{"formula": "O occupying a single Si vacancy 3.5 Å below the δ-Ni2Si(100) surface with Ni termination", "case": "indices refer to a cell with b < a < c", "xc": "rev-vdW-DF2", "vertical offset of O above the highest atoms of the clean substrate [Å]": -3.29, "Δr(O) relative to the lattice site [Å]": 0.78, "distance between O and the closest Ni atom [Å]": 1.93, "AIM atomic charge q_O [e]": -0.95, "greatest distance moved by a host atom [Å]": 0.38}
{"formula": "HfSiO4", "sg": "I41/amd", "case": "F on O's site, charge 0, spin 1/2, about Cs symmetry", "xc": "HSE06 hybrid DFT", "remark": "this charge is never the stable one", "combined contribution of all fluorine atoms to the net spin magnetisation [electrons]": 0.00, "combined contribution of all hafnium atoms to the net spin magnetisation [electrons]": 0.04, "combined contribution of all oxygen atoms to the net spin magnetisation [electrons]": 0.41, "combined contribution of all silicon atoms to the net spin magnetisation [electrons]": 0.55}
{"formula": "H-terminated InP(001)-(2×2)", "case": "reaction Mg(C5H5)2(g) + H* → MgC5H5* + C5H6(g) (exchange with a surface group; the molecule's C atom bonds to the surface group's H atom, and the rest of the molecule stays on the surface) at a surface P atom, a single H on every dimer, surface cell of 1.39 nm²", "xc": "r2SCAN+rVV10", "transition-state interatomic distance of the C–H bond made in the reaction [Å]": 1.40, "TS bond length r(Mg–C), shortest of 5 bonds broken in the reaction [Å]": 2.33, "length of the longest of 5 scissile Mg–C bonds in the TS geometry [Å]": 3.30, "TS bond length of the P–H bond that is cleaved [Å]": 1.72, "lower bound on the imaginary frequency of the transition state [cm⁻¹]": 801}
{"formula": "cation-codoped polar orthorhombic Hf0.5Zr0.5O2 containing Y (12.5% of cation sites) and W (6.25% of cation sites)", "case": "fully relaxed (zero stress), one Hf13Zr13Y4W2O64 SQS realization, single ferroelectric domain, Voigt axes 1 ∥ long lattice vector and 3 ∥ P counted from fluorite", "xc": "r2SCAN+rVV10", "remark": "not checked against measurements", "piezoelectric tensor element e33 [C/m2]": -1.77, "piezoelectric tensor element e31 [C/m2]": -2.04, "piezoelectric tensor element e32 [C/m2]": -1.74, "piezoelectric tensor element e15 [C/m2]": -0.30, "piezoelectric tensor element e24 [C/m2]": 0.63}